DFT results

PBEsol predicts that SrScAs (strontium scandium arsenide) (P4/nmm, tetragonal) has a lowest optical-branch frequency at the BZ center (negative for an imaginary mode) of 77.31 1/cm.

PBEsol predicts that Sr2Ga2Al2TeS7 (Cm, monoclinic) (-1.2% uniaxial strain along [100]) (remark: without LO-TO splitting) has a highest phonon wavenumber at q = 0 (without LO–TO splitting) of 458 1/cm.

LDA predicts that intermetallic TiAg (Pmma, orthorhombic) (-2.4% biaxial strain in the (010) plane) has a net magnetization of 0.34 μB per atom.

r²SCAN predicts that BaAuAgGe2 (barium gold silver germanide) (I-4m2, tetragonal) has a phonon contribution to the basal-plane electrical resistivity at room temperature of 27.47 μΩ cm, a phonon contribution to the c-axis resistivity at room temperature of 14.17 μΩ cm, an electron-phonon coupling strength λ of 0.495 and a mean free path le of conduction electrons at room temperature of 7.525 nm.

PET-OMat-S (machine-learned potential) predicts that KNa3SiCN4 (Cm, monoclinic) (remark: doubtful: the cell and its end members may not have kept one structure) has a K4SiCN4–Na4SiCN4 mixing energy (C2/m endmembers as reference) of 22.76 meV/atom.

r²SCAN+D3(BJ)-ATM+SOC predicts that intermetallic BaMgIn3 (I-4m2, tetragonal) (+0.5% biaxial strain in the (001) plane) has an atomic volume of 29.2 Å³/atom.

PBEsol predicts that NbW2C2N (Amm2, orthorhombic) has a lattice parameter along the a axis of 2.834 Å, a unit cell dimension b of 8.747 Å, a unit-cell parameter c of 5.052 Å, a volumetric mass density of 13.22 g/cm³ and an average nearest-neighbor distance ⟨dNN⟩ of 2.191 Å.

HSE06 predicts that In4GaAs5 (indium gallium arsenide) (I-4, tetragonal) has an atomic volume of 27.2 Å³/atom.

HSE06 gives Ga2In4N3As3 (Pmm2) (remark: without LO-TO splitting) a highest phonon wavenumber at q = 0 (without LO–TO splitting) of 494 1/cm.

SG4 predicts that Nb2TaVC4 (niobium tantalum vanadium carbide) (R-3m, rhombohedral) has an E_form of -0.60 eV per atom.

PBEsol predicts that Ba2LaTaO6 (barium lanthanum tantalum oxide) (R-3, rhombohedral) (-2% biaxial strain in the (0001) plane) (remark: without LO-TO splitting) has a highest phonon wavenumber at q = 0 (without LO–TO splitting) of 795 1/cm.

PBEsol gives intermetallic MgRhPtAu (Pmmm, orthorhombic) a transverse acoustic velocity vT in polycrystalline form of 2.188 km s⁻¹ and a Debye temperature ΘD from the average sound velocity of 295.0 K.